Simulation summary

Calculations on Fe2Co (P-1) with DFT (r2SCAN) yield a spontaneous magnetization of 2.46 T and a spin polarization at E_F of -28 %. When Fe2Co (phase not stated) is measured, the saturation magnetisation is 2.43 T (298 K, saturation induction, approximate composition).